Calculated properties

Formula, Space group, System, Functional, Remark, Result
tetragonal LaRhGeO(1 0 0) surface, "P4/nmm, no. 129", 10.3-Å-thick slab, GGA-PBEsol, -, "near-Fermi-level density of states (DOS, window half-width ≈ 0.2 eV) 0.282 states/eV per atom"
tetragonal Zr2Ta2Rh(1 1 0) surface, "I4/mmm, no. 139", 9.4-Å-thick slab, GGA-PBEsol, -, "near-Fermi-level density of states (DOS, window half-width ≈ 0.2 eV) 0.929 states/eV per atom"
CsCl-type RuSi, Pm-3m, "W substituting for Si, 1 in 16", r²SCAN, -, ΔE_sub 3.01 eV
CdHg2STe2, Cmc21, "(100) surface, 13.3 Å film", MS2, -, conduction band minimum below the vacuum level 4.45 eV
hcp silver, "P6_3/mmc, no. 194", "substitutional Sn atom, substituted fraction x = 1/36", HSE, doubtful: it includes the strain energy of another functional's geometry, ΔE_sub -0.42 eV
tetragonal Ga4AlSb5(1 0 0) surface, "I-4m2, no. 119", 8.7-Å-thick slab, LDA, doubtful: it includes the strain energy of another functional's geometry, E_surf 0.66 J/m^2
tetragonal palladium sulfide, -, "Mg substituting for Pd (site 2 of 3), substituted fraction x = 1/16", rev-vdW-DF2, doubtful: it includes the strain energy of another functional's geometry, ΔE_sub -1.50 eV
monoclinic Cu2CdGeSeTe3, "Cm, no. 8", -, r²SCAN, doubtful: the gap is so narrow that the bands may be crossed or inverted, theoretical E_gap 0.11 eV
trigonal VMo2CrN4(11-20) surface, "P3m1, no. 156", 6.9-Å-thick slab, r2SCAN+rVV10, -, "near-Fermi-level density of states (DOS, window half-width ≈ 0.2 eV) 0.592 states/eV per atom"
triclinic Li3IrO4, "P-1, no. 2", -, r²SCAN, -, cell length a 3.057 Å; length of lattice vector b 4.987 Å; c-axis lattice parameter 5.055 Å
monoclinic Cd3SeTe2, "Cm, no. 8", "neutral Cd vacancy (site 4 of 6), 36-atom supercell, elemental reference states", GGA-PBEsol, doubtful, formation enthalpy 2.63 eV
tetragonal CaAg2Zn2(1 0 0) surface, "I4/mmm, no. 139", 8.3-Å-thick slab, r2SCAN+D3(BJ), doubtful: it includes the strain energy of another functional's geometry, E_surf 1.12 J/m^2
rhombohedral LiCrSe2(11-20) surface, "R-3m, no. 166", 7.3-Å-thick slab, GGA-PBEsol, -, net magnetic moment μ 0.75 μ_B/atom
TaNbMo2, P4/mmm, "Zr substituting for Ta, 1 in 8", r2SCAN+SOC, -, "near-Fermi-level density of states (DOS, window half-width ≈ 0.4 eV) 0.728 states/eV per atom"
monoclinic Ba3AuAg3, "C2/m, no. 12", -, optB88-vdW, -, theoretical E_gap 0.00 eV
Ta5Mo2, -, "(0001) slab, approximately 13 Å thick, {111} in cubic notation, with vanadium replacing the outermost tantalum", GGA-PBEsol, -, "near-Fermi-level density of states (DOS, window half-width ≈ 0.2 eV) 0.976 states/eV per atom; degree of spin polarisation around EF 11.71 %; highest spin magnetic moment among all atomic sites 1.421 μ_B"
cubic ScHfIrCo(1 1 0) surface, "F-43m, no. 216", 9.0-Å-thick slab, r²SCAN, -, WF 4.14 eV
tetragonal La2Ir3CoSi4, "P-4m2, no. 115", "Zr substituting for La, substituted fraction x = 1/6", r2SCAN+rVV10, doubtful: it includes the strain energy of another functional's geometry, ΔE_sub 0.61 eV
Hf5AlSn2, C2/c, "neutral Al vacancy, 32-atom cell, from the pure elements", WC, doubtful: it includes the strain energy of another functional's geometry, formation enthalpy 3.83 eV
hexagonal Al3NP2, "P6_3mc, no. 186", "neutral Al vacancy (next to 4 P), 48-atom host supercell", GGA-PBEsol, doubtful, net spin magnetic moment per cell 0.268 μ_B; highest spin magnetic moment among all atomic sites 0.022 μ_B
Ta2Si, I4/mcm, "(100) surface, 6.1 Å film", HSE, doubtful: it includes the strain energy of another functional's geometry, E_surf 3.68 J/m^2
2H-tungsten diselenide, -, "Fe substituting for W, substituted fraction x = 1/8", rVV10, -, ΔE_sub 1.83 eV
Ga3AlPAs3, P3m1, "(11-20) surface, 9.9 Å film", HSE, -, E_vac − E_VBM 5.71 eV
monoclinic Au5Ag2In3(0 0 1) surface, "C2/c, no. 15", 7.7-Å-thick slab, HSE, -, WF 4.42 eV
monoclinic Hg3Zn5S8, "Pm, no. 6", "neutral S vacancy (site 7 of 8), 32-atom supercell, elemental reference states", MACE-MPA-0 (machine-learned potential), -, formation enthalpy 2.08 eV
Sc4Mo4B5C, P1, -, HSE, -, theoretical E_gap 0.00 eV
tetragonal In3AlAs4, "I-42m, no. 121", "neutral In vacancy (site 1 of 2), 40-atom supercell, elemental reference states", LDA, doubtful, formation enthalpy 3.50 eV
tetragonal Nb2Pd9Bi, "P4/mmm, no. 123", -, r2SCAN-L, -, "near-Fermi-level density of states (DOS, window half-width ≈ 0.4 eV) 0.732 states/eV per atom"
CaMgY2Au4, R-3m, "Zr substituting for Ca, 1 in 4", vdW-DF2, -, "near-Fermi-level density of states (DOS, window half-width ≈ 0.4 eV) 0.596 states/eV per atom"
SrCa3Cu4, P3m1, "Ag substituting for Cu (site 2 of 4), 1 in 16", HSE12, -, "near-Fermi-level density of states (DOS, window half-width ≈ 0.4 eV) 0.480 states/eV per atom"
rhombohedral Mg2IrCu3, "R-3m, no. 166", "neutral Ir antisite on the Mg site, 24-atom supercell, elemental reference states", r²SCAN, -, formation enthalpy 1.36 eV
tetragonal SrTe2, "I4/mcm, no. 140", "neutral Li at an interstitial site, 48-atom cell, Te-rich growth conditions", GGA-PBEsol, -, formation enthalpy -0.42 eV